First-principles data

| formula | space group | case | functional | remark | result |
|---|---|---|---|---|---|
| pristine Cu(111) | - | O atom (bonded to C; one of 3 alike) of intact adsorbed tricarbonyl(1,3-cyclohexadiene)ruthenium, coverage 1.14 per nm² | PBEsol ΔSCF on r2SCAN+rVV10 geometries | its lab check passed, but had no case like this; partly dissociated, with a bond stretched by over 18%; at best metastable, as a reacted form is lower | E_B(O 1s) (E_F = 0, calibrated to one experimental line) 531.97 eV |
| interstitial O near the interface of amorphous SiO2 on amorphous InGaZnO4 | - | 1.8 Å into the amorphous SiO2 from interface 1, bonded to 2 Si at charge +2, bonded to 2 Si at charge -2 | HISS | one site in one model; the same calculation in HSE06 missed its lab check | ε(0/-2) − E_VBM, a-InGaZnO4 2.74 eV |
| monoclinic HfO2 | P21/c | Nb on Hf's site next to Sc on Hf's site, in its lowest form at each charge | HSE06 hybrid DFT | not checked against measurements | relaxation volume (charge state +1, electron reservoir at the VBM) -2.8 Å3; relaxation volume in charge state +1 with the Fermi level at the conduction band minimum -2.7 Å3 |
| cubic AuAl2 | Fm-3m, No. 225 | Co_Al center, rich limits set by the pure elements or spontaneous vacancies, ignoring other compounds | r2SCAN meta-GGA | not checked against measurements | heat of solution of bulk cobalt at the Au-rich limit 0.89 eV; heat of solution of bulk cobalt at the Al-rich limit 1.61 eV |
| C-type Y2O3 | - | N_O center, net spin 0 μB at charge +1 and 1 μB at charge 0 | r2SCAN meta-GGA | one charge is never the lowest (negative U); the spin is unsure; such values missed their lab check | relaxation energy in charge state 0, from the equilibrium geometry of charge state +1 4.08 eV |
| R3m γ-InSe with 6.25% Cd_In (Cd concentration 1.1×10²¹ cm⁻³) | - | bulk layered crystal, periodic array of neutral dopants, site beside 3 Se and 1 In (in its layer's lower half, along z), at the undoped r2SCAN+rVV10 lattice, site symmetry 3m, no spin-orbit coupling | TASK on r2SCAN+rVV10 geometries | not checked against measurements | calculated intrinsic band gap of the host material 1.485 eV |
| hydroxylated α-Al2O3(0001), with 15.3 bridging OH per nm² | - | reaction O-H* + TaF5 → O-TaF4* + HF (first ligand exchange), 1.37 nm² cell | r2SCAN+rVV10 | - | TS bond length of the new H-F bond 1.08 Å; TS bond length of the new Ta-O bond 2.11 Å; saddle-point distance R(O···H) of the bond broken in the reaction 1.28 Å; saddle-point distance R(Ta···F) of the bond broken in the reaction 2.32 Å |
| beta-Ga2O3 | C2/m | Be on Ga's site next to Zr on Ga's site, in its lowest form at each charge | DD-r2SCAN | the supercell may bias an open shell's anisotropy; not checked against measurements | lowest of the three principal elastic dipole components, charge +1, Fermi level pinned to the VBM (positive = lattice dilation) 1.4 eV; intermediate principal double-force moment of the defect (elastic dipole, positive = expansive), charge +1, Fermi level at the top of the valence band 2.1 eV; maximum principal elastic dipole, charge +1, E_F − E_VBM = 0 (positive for expansion) 5.9 eV |
| OH-terminated α-cristobalite SiO2(101) with 4.9 single Si-OH groups per nm² | - | band of the symmetric C-H stretch of CH3 bonded to Si (3 modes per cell) at the reacting site before the step O-SiMe3* + HfCl4 → O-HfCl3* + SiMe3Cl (earlier: SiMe3(NMe2) binds at O-H and loses NMe2 as HNMe2), 1.6 nm² cell | r2SCAN+rVV10 | not checked against measurements | per-cell infrared absorption intensity for light polarized normal to the surface 2.1 km/mol |
| anatase TiO2 | - | N_O center, net spin 2 μB at charge +3 and 1 μB at charge +2, in a metastable form at charge +2 | r2SCAN meta-GGA | one charge is never the lowest (negative U); such barriers missed their lab check, and real ones can be far lower | classical electron capture barrier at charge +3 from the configuration coordinate diagram 0.00 eV; Marcus barrier for conduction-band electron capture by the +3 charge state 0.00 eV |
| 4H-SiC | P63mc, No. 186 | Mg_Si-Si_C associate, 4H polytype, charge +3, spin 1/2, on the quasi-cubic site of C and the quasi-cubic site of Si, about Cs symmetry, nucleus: Si with 4 C at 1.88 to 1.93 Å, 2.93 Å from the atom with the most spin | HSE06 hybrid DFT | the isotropic part lacks core polarization | eigenvalue of A(²⁹Si) closest to zero -18.5 MHz; ²⁹Si A-tensor principal component of second-largest magnitude -19.2 MHz; silicon-29 hyperfine interaction along the principal axis of strongest coupling -24.5 MHz |
| O diffusion along the (11-21)[1-100] symmetric tilt grain boundary in hcp Ti | - | - | r2SCAN meta-GGA | this method missed its lab check | Q along [1-100] (formation + migration) 1.76 eV; Q along [11-2-6] (formation + migration) 1.76 eV; minimum activation energy over directions, referenced to bulk diffusion -0.50 eV; activation energy in the easiest direction minus the bulk value, plus the segregation energy -0.45 eV |